CuAu-ordered copper indium sulfide (P-4m2, No. 115), In_Cu; DD-RSH-CAM (remark: further charges may be stable); double donor level (2+/1+) above E_v 1.64 eV; double donor level (2+/1+) below E_c 0.04 eV; donor level (1+/0) above E_v 1.67 eV; donor level (1+/0) below E_c 0.01 eV